DFT results

crystal & system & theory & remark & change in adsorption energy from the clean surface (positive if weaker) [eV] \\
\hline
H$_2$ adsorbate on Ir(211) precovered with ethylcyclopentadienyl at an areal density of 2.2 nm⁻² & A = 1.82 nm² & rev-vdW-DF2 & this method missed its lab check on clean surfaces; an adsorbed state may be short-lived; it may split as it lands; the clean surface's cell may differ in width & -0.01 \\
SiH4 adsorbed on Si-terminated tetragonal MoSi2(112) precovered with 3.6 (Cp) per nm² & A = 1.65 nm² & RPBE//rev-vdW-DF2 & the same calculation in rev-vdW-DF2 missed its lab check on clean surfaces; the search may have missed a lower arrangement of the layer; the clean surface's cell may differ in width & 0.08 \\
RhCl3 on O-precovered Rh(111) (9.9 O/nm²) & simulation cell of 1.01 nm² in the surface plane & RPBE//rev-vdW-DF2 & the same calculation in rev-vdW-DF2 missed its lab check on clean surfaces; the layer rearranges into a higher form than its reference, and a lower one may exist; an adsorbed state may be short-lived; it may split as it lands; the search may have missed a lower arrangement of the layer & 2.56 \\
AlH$_3$(N(CH$_3$)$_3$)* on Al-precovered Mo(110) (14.3 Al/nm²) & A = 1.12 nm² & optB88-vdW//rev-vdW-DF2 & the same calculation in rev-vdW-DF2 missed its lab check on clean surfaces; an adsorbed state may be short-lived; it may split as it lands & 1.78 \\
atomic H adsorbed on Ru(10-15) precovered with 1.8 dmbd per nm² & 1.69 nm² cell, dmbd: 2,3-dimethylbutadiene & r2SCAN+rVV10//rev-vdW-DF2 & the same calculation in rev-vdW-DF2 missed its lab check on clean surfaces; the clean surface's cell may differ in width & -0.02 \\